DFT results

At the hybrid DFT (HSE06) level, monoclinic AlAsO4 (space group C2, monoclinic) shows an energy relative to the C2221 order of 188.9 meV/atom.